| Formula | Symmetry | Method | Result |
|---|---|---|---|
| Sr₂Ag₁₂Al₅(11-20) surface | R-3m, rhombohedral | r²SCAN | surface formation energy 0.94 J m⁻² |
| In2SnTe | I-42d | HSE06 | κL along a at 300 K (HSE06, BTE) 4.13 W/mK; bb component of the lattice thermal conductivity tensor at 300 K (BTE with HSE06 force constants) 4.13 W/mK; lattice part of the thermal conductivity parallel to c at 300 K (Boltzmann transport theory, HSE06 hybrid DFT) 3.76 W/mK; cutoff MFP giving half of the total lattice thermal conductivity at 300 K by the BTE with the HSE06 hybrid functional 77.6 nm; mean phonon thermal conductivity κph at 300 K for isotopically pure material (Boltzmann transport, HSE06) 4.04 W/mK; proportion of heat-carrying phonon scattering due to 4-phonon interactions at 300 K (Peierls-Boltzmann equation, HSE06 hybrid functional) 18.0 % |
| AgGaTeS | Cc, monoclinic | Boltzmann equation in r²SCAN | ratio of coherence conductivity κc to total lattice thermal conductivity κL at 300 K (BTE with the r2SCAN functional) 9.00 %; lattice thermal conductivity anisotropy ratio κ_max/κ_min at 300 K (BTE, r2SCAN) 1.35; smallest eigenvalue of the κL tensor at 300 K (r2SCAN-BTE) 0.89 W/mK; mean relative phonon linewidth at 300 K (BTE, r2SCAN) 3.60 %; lattice thermal conductivity (κxx + κyy + κzz)/3 at 300 K in r2SCAN 1.02 W/mK |
| Sc₄MgAg₃ | Pmmm, orthorhombic | phonons alone in r²SCAN, at 300 K | r2SCAN electron mean free path at 300 K, including any spin-orbit correction 3.8 nm; r2SCAN electron-phonon resistivity at 300 K, SOC-corrected where applicable 38.66 μΩ cm |
| gold(III) phosphate | C2/c, monoclinic | r²SCAN+rVV10 | net magnetization 0.00 μ_B/atom |
| Ti₄Ni₃Ga | R-3m, rhombohedral | r²SCAN, from the Fermi surface | mean plasma frequency 2.31 eV |
| iron pyroborate | P-1, triclinic | r²SCAN+U | ρ_calc 3.88 g/cm3; energy relative to competing phases 8 meV atom⁻¹ |
| CdAlSbS | R3m, rhombohedral | r²SCAN+rVV10 | ρ_calc 4.51 g/cm3; energy relative to competing phases 36 meV atom⁻¹; E_coh 3.29 eV atom⁻¹ |
| silver zinc tin sulfide | I-42m, tetragonal | HSEsol | ΔHf -0.48 eV atom⁻¹ |
| ordered In₀.₇₅Ga₀.₂₅P | P-43m, cubic | DD-r²SCANH with spin-orbit coupling | DD-r²SCANH direct–fundamental gap difference Eg,dir − Eg 0.00 eV |
| ordered Hg₀.₈Zn₀.₂Se | R3m, rhombohedral | r²SCAN | ρ_calc 7.46 g/cm3; energy relative to competing phases 26 meV atom⁻¹; E_coh 1.95 eV atom⁻¹; DOS at the Fermi level 0.00 per eV per atom |
| Hf₄ZrN₆ | C2/m, monoclinic | r²SCAN | ρ_calc 10.77 g/cm3; energy relative to competing phases 35 meV atom⁻¹; E_coh 7.36 eV atom⁻¹; DOS at the Fermi level 0.23 per eV per atom |